{"compound": "Ti2Mn4Zn3C3", "space_group": "C2/c", "method": "DFT-r2SCAN", "density of states at the Fermi energy [per eV per atom]": 0.33}
{"compound": "MnBO3", "space_group": "P21/m", "method": "r²SCAN+U", "energy separation to the next valence band of the same spin [eV]": 0.00}
{"compound": "NiCu6Au", "space_group": "P4/mmm", "method": "DFT-r2SCAN", "main component Vzz of the EFG tensor at Ni [×10²¹ V/m²]": -0.66, "asymmetry parameter η of the Ni EFG tensor": 0.00, "unsigned quadrupole coupling constant (QCC) of Ni [MHz]": 2.58, "highest Ni NQR frequency [MHz]": 1.29}
{"compound": "BaCu2GaGe", "space_group": "P4/nmm", "method": "DFT-r2SCAN", "density of states at the Fermi energy [per eV per atom]": 0.53}
{"compound": "Ca4ZnGa3", "space_group": "Pmm2", "method": "DFT-r2SCAN", "remark": "metallic, and in good metals electrons carry most of the heat", "electronic part of the thermal conductivity at 300 K derived from the electrical resistivity via the W–F law [W/m-K]": 14, "B/G ratio": 1.58, "P-wave velocity VP [km/s]": 4.36, "speed of sound (transverse waves) [km/s]": 2.56, "average acoustic velocity [km/s]": 2.84, "ΘD [K]": 286, "lower limit of lattice thermal conductivity [W/m-K]": 0.60}
{"compound": "SrPtSn2", "space_group": "Immm", "method": "DFT-r2SCAN", "nearest-neighbour bond length d(Pt–Sn) [angstrom]": 2.70, "nearest-neighbour bond length d(Sr–Sn) [angstrom]": 3.26, "nearest-neighbour bond length d(Sr–Pt) [angstrom]": 3.52}
{"compound": "Na2PbRhF8", "space_group": "P2/m", "method": "DFT-r2SCAN", "me* [m_0]": 28.00}
{"compound": "SrSiF6", "space_group": "R-3", "method": "DFT-HSE06", "calculated energy gap [eV]": 9.91}
{"compound": "Ti5Ni4Ir", "space_group": "P4/mmm", "method": "DFT-r2SCAN", "net magnetic moment μ [μB/atom]": 0.00}
{"compound": "Ba2Au5Bi3", "space_group": "Ibam", "method": "r²SCAN+rVV10", "⟨q_Bader⟩(Ba) [e]": 1.36, "⟨q_Bader⟩(Au) [e]": -0.64, "⟨q_Bader⟩(Bi) [e]": 0.16}
{"compound": "Y2ZnAl3", "space_group": "P63/mmc", "method": "DFT-r2SCAN", "4d-projected electron count per Y site in the occupied bands": 2.3, "occupied Y 4d band center relative to the Fermi level [eV]": -1.87, "3d-projected electron count per Zn site in the occupied bands": 9.9, "occupied Zn 3d band center relative to the Fermi level [eV]": -7.46, "3p-projected electron count per Al site in the occupied bands": 2.4, "occupied Al 3p band center relative to the Fermi level [eV]": -3.04}
{"compound": "Ba2SbCl", "space_group": "Pnma", "method": "r²SCAN+rVV10", "⟨q_Bader⟩(Ba) [e]": 1.37, "⟨q_Bader⟩(Sb) [e]": -1.89, "⟨q_Bader⟩(Cl) [e]": -0.86}
{"compound": "Ca4Mg3Al", "space_group": "P4/mmm", "method": "DFT-r2SCAN", "product of resistivity and electron mean free path along the least favourable axis [×10⁻¹⁶ Ω m²]": 17.0}
{"compound": "Hf8C4ON3", "space_group": "R-3m", "method": "DFT-r2SCAN", "average volume per atom [Å^3/atom]": 12.1}
{"compound": "Mg3RhGa", "space_group": "Cmcm", "method": "DFT-r2SCAN", "⟨q_Bader⟩(Mg) [e]": 1.48, "⟨q_Bader⟩(Rh) [e]": -3.33, "⟨q_Bader⟩(Ga) [e]": -1.12}
{"compound": "Ti2Ni2Al", "space_group": "P42/mnm", "method": "DFT-r2SCAN", "3d-projected electron count per Ti site in the occupied bands": 2.9, "occupied Ti 3d band center relative to the Fermi level [eV]": -2.07, "3d-projected electron count per Ni site in the occupied bands": 8.8, "occupied Ni 3d band center relative to the Fermi level [eV]": -2.46, "3p-projected electron count per Al site in the occupied bands": 2.6, "occupied Al 3p band center relative to the Fermi level [eV]": -3.01}
{"compound": "CaPt2In7", "space_group": "I4/mmm", "method": "DFT-r2SCAN", "density of states at the Fermi energy [per eV per atom]": 0.46}
{"compound": "V2P5O16", "space_group": "P2/c", "method": "r²SCAN+U", "V 3d partial density of states at the Fermi level per eV per V atom": 1.32, "P 3p partial density of states at the Fermi level per eV per P atom": 0.009, "O 2p partial density of states at the Fermi level per eV per O atom": 0.051}
{"compound": "C11H13BrO", "space_group": "P21", "method": "r²SCAN+rVV10", "main component Vzz of the EFG tensor at O [×10²¹ V/m²]": -17.1, "asymmetry parameter η of the O EFG tensor": 0.84, "unsigned quadrupole coupling constant (QCC) of O [MHz]": 10.6, "highest O NQR frequency [MHz]": 2.87, "main component Vzz of the EFG tensor at Br [×10²¹ V/m²]": 72.5, "asymmetry parameter η of the Br EFG tensor": 0.10}
{"compound": "Co3Zn2Ge", "space_group": "C2/m", "method": "DFT-r2SCAN", "G [GPa]": 87.0, "tensile modulus [GPa]": 220, "Poisson's ratio ν": 0.26, "mass per unit volume [g/cc]": 9.05, "B [GPa]": 155, "AU": 0.93}
{"compound": "Ge3AsTe6", "space_group": "P21/m", "method": "r²SCAN+rVV10", "product of resistivity and electron mean free path along the least favourable axis [×10⁻¹⁶ Ω m²]": 102}
{"compound": "Cu7Ag", "space_group": "P4/mmm", "method": "DFT-r2SCAN", "Cu 3d partial density of states at the Fermi level per eV per Cu atom": 0.10, "Ag 4d partial density of states at the Fermi level per eV per Ag atom": 0.063}
{"compound": "PuI3", "space_group": "Cmcm", "method": "r²SCAN+rVV10 shifted to the HSE06 gap", "na(589 nm)": 2.74, "nb(589 nm)": 2.37, "index of refraction for c-polarized light (589 nm)": 2.70}
{"compound": "Fe7SnN2", "space_group": "P4/mmm", "method": "DFT-r2SCAN", "absorptive part of the interband relative permittivity at 3 eV": 14, "absorptive part of the interband relative permittivity at 5 eV": 8.1}
{"compound": "Ca2V2O7", "space_group": "P-1", "method": "r²SCAN + SOC", "valence-band spin splitting [meV]": 0.00, "linear spin-splitting coefficient for holes [eV Å]": 0.00, "CB spin splitting [meV]": 0.00, "spin-splitting strength α in the conduction band [eV Å]": 0.00}
{"compound": "C9H18N4O6", "space_group": "P1", "method": "r²SCAN+rVV10", "nearest-neighbour bond length d(H–N) [angstrom]": 1.01, "nearest-neighbour bond length d(H–O) [angstrom]": 1.07, "nearest-neighbour bond length d(C–H) [angstrom]": 1.09, "nearest-neighbour bond length d(C–O) [angstrom]": 1.23, "nearest-neighbour bond length d(C–N) [angstrom]": 1.33}
{"compound": "Y6CSe2", "space_group": "P21/c", "method": "r²SCAN+rVV10", "calculated energy gap [eV]": 0.00}
{"compound": "CsCl-type BaS", "method": "r²SCAN+rVV10", "average atomic basin volume of barium from Bader analysis [Å^3]": 25.2, "average atomic basin volume of sulfur from Bader analysis [Å^3]": 30.2}
{"compound": "Fe2SiO4", "space_group": "Pnma", "method": "r²SCAN+U", "electron density-of-states effective mass [m_0]": 1.6, "effective density of states for electrons at T = 300 K [cm^-3]": 5e+19, "energy separation to the next conduction band of the same spin [eV]": 0.20, "hole effective mass [m_0]": 33, "valence-band density-of-states effective mass [m_0]": 16, "NV (300 K) [cm^-3]": 1.6e+21}
{"compound": "HgCd2O3", "space_group": "Imm2", "method": "DFT-r2SCAN", "volume-normalized absorption cross section of a small nanosphere in water (400–700 nm) [μm²/μm³]": 11, "volume-normalized absorption cross section of a small nanosphere in water (700–1350 nm) [μm²/μm³]": 6.7}
{"compound": "Mg4NiRh", "space_group": "P4/mmm", "method": "DFT-r2SCAN", "Ni 3d partial density of states at the Fermi level per eV per Ni atom": 0.53, "Rh 4d partial density of states at the Fermi level per eV per Rh atom": 0.26}
{"compound": "MgHfIr2", "space_group": "P4/mmm", "method": "DFT-r2SCAN", "volume-normalized absorption cross section of a small nanosphere in water (400–700 nm) [μm²/μm³]": 15, "volume-normalized absorption cross section of a small nanosphere in water (700–1350 nm) [μm²/μm³]": 4.1}